Simulation summary

Q: What does rev-vdW-DF2 give for Mg2S3TeZn2 (Pmmm, no. 47)?
A: The V/N is 19.0 Å³ per atom.

Task: estimate the r2SCAN meta-GGA result for Co2Ge3 (C2/c, no. 15).
Answer: E_form -0.02 eV/atom

Q: What does r2SCAN meta-GGA give for Ga5HfMn2 (I4/mmm, no. 139) (magnetic moments reversed on every other (100) plane)?
A: The theoretical band gap is 0.00 eV.

Task: estimate the GFN1-xTB (tight binding) result for Pb3ZnSe2Te2 (R-3m).
Answer: stiffness matrix element C44 18.35 GPa, VRH Poisson's ratio 0.411, vL (polycrystal) 3.290 km s⁻¹, polycrystalline shear wave velocity 1.278 km s⁻¹ and ΘD (elastic) 143.9 K